formula; symmetry; case; method; calculated largest gap near E_F [eV]; calculated gap between the highest occupied and lowest unoccupied levels [eV]
Al6C3N2; R-3m; In_{Al} defect (next to 1 C and 3 N), sublattice concentration 1/18; HSE06; 0.548; 0.548